{"formula": "potassium tantalum tungsten nitride KTa2W2N5", "sg": "P-6m2", "xc": "PBEsol", "computed bandgap energy [eV]": 0.00}
{"formula": "potassium molybdenum telluride KMoTe2", "sg": "P-1", "xc": "HSE06", "computed bandgap energy [eV]": 1.13}
{"formula": "Pd6AsS", "sg": "P21/c", "xc": "HSE06", "computed bandgap energy [eV]": 0.00}
{"formula": "calcium copper gallium phosphide Ca2CuGa2P3", "sg": "P-6m2", "xc": "DD-r2SCANH with spin-orbit coupling", "computed bandgap energy [eV]": 0.76}
{"formula": "Na2SeS", "sg": "P-6m2", "xc": "HSE06", "computed bandgap energy [eV]": 1.76}
{"formula": "tantalum rhenium nitride TaRe4N3", "sg": "P-6m2", "xc": "HSE06", "computed bandgap energy [eV]": 0.00}
{"formula": "calcium zirconium carbide Ca11ZrC24", "sg": "C2/m", "xc": "r2SCANh", "computed bandgap energy [eV]": 1.16}
{"formula": "Cs6Tl2YTe4F23", "sg": "P-1", "xc": "HSE06", "computed bandgap energy [eV]": 2.67}
{"formula": "Cs2Sr3Ti4O11F2", "sg": "I4/mmm", "xc": "HSE06", "computed bandgap energy [eV]": 2.97}
{"formula": "BiSbSiO6", "sg": "P312", "xc": "G0W0 with spin-orbit coupling", "computed bandgap energy [eV]": 4.16}
{"formula": "GdSnI8O23Cl", "sg": "P1", "xc": "HSE06", "computed bandgap energy [eV]": 4.07}
{"formula": "Mo3Al2C", "sg": "P4132", "experimental value": "band gap = 0 eV (β-Mn type, a metal, no gap)", "xc": "r2SCAN", "computed bandgap energy [eV]": 0.00}
{"formula": "barium magnesium antimonide BaMg2Sb2", "sg": "P-3m1", "xc": "HSE06", "computed bandgap energy [eV]": 1.36}
{"formula": "lutetium copper zinc oxide LuCuZn2O4", "sg": "P-3m1", "xc": "HSE06", "computed bandgap energy [eV]": 2.81}
{"formula": "RaCa7W8O32", "sg": "P-4", "xc": "r2SCANh", "computed bandgap energy [eV]": 5.55}
{"formula": "lithium copper gallium sulfide LiCuGa2S4", "sg": "I-42m", "xc": "HSE06", "computed bandgap energy [eV]": 2.44}
{"formula": "CaMgInSiAs", "sg": "P3m1", "xc": "r2SCAN", "computed bandgap energy [eV]": 0.69}
{"formula": "Au3NbTe4", "sg": "P-43m", "xc": "HSE06", "computed bandgap energy [eV]": 1.57}
{"formula": "Na2Al2Si2Te2Se5S", "sg": "P1", "xc": "DD-r2SCANH with spin-orbit coupling", "computed bandgap energy [eV]": 3.33}
{"formula": "Na8Al6Si6O25", "sg": "P23", "xc": "HSE06", "computed bandgap energy [eV]": 2.43}
{"formula": "barium bismuth telluride Ba5Bi2Te2", "sg": "R3", "xc": "HSE06", "computed bandgap energy [eV]": 1.60}
{"formula": "Rb31Ga(BF4)2Br24Cl6", "sg": "Cmm2", "xc": "HSE06", "computed bandgap energy [eV]": 4.80}
{"formula": "cadmium zinc aluminum selenide Cd3Zn7Al4Se15", "sg": "Cm", "xc": "r2SCAN", "computed bandgap energy [eV]": 2.13}
{"formula": "hafnium zirconium iodide HfZrI8", "sg": "C2", "xc": "r2SCAN", "computed bandgap energy [eV]": 2.17}
{"formula": "Zn2Ni(BF4)2F6", "sg": "R-3", "xc": "r2SCAN+rVV10", "computed bandgap energy [eV]": 1.97}
{"formula": "Zn2AuAlTe4", "sg": "I-42m", "xc": "HSE06", "computed bandgap energy [eV]": 1.67}
{"formula": "lanthanum titanium niobium nitride LaTi3NbN5", "sg": "Cmc21", "xc": "r2SCAN", "computed bandgap energy [eV]": 0.00}
{"formula": "potassium radium barium oxide K2Ra2BaO4", "sg": "R-3m", "xc": "HSE06", "computed bandgap energy [eV]": 3.37}
{"formula": "cadmium indium selenide Cd2In2Se5", "sg": "C2", "xc": "HSE06", "computed bandgap energy [eV]": 1.63}
{"formula": "magnesium tantalum nitride MgTa2N4", "sg": "Fd-3m", "xc": "HSEsol", "computed bandgap energy [eV]": 1.20}
{"formula": "lithium lead chloride Li2Pb3Cl8", "sg": "C2/m", "xc": "HSEsol", "computed bandgap energy [eV]": 4.22}
{"formula": "Ag15Hg2Al15O32", "sg": "R-3m", "xc": "HSE06", "computed bandgap energy [eV]": 2.18}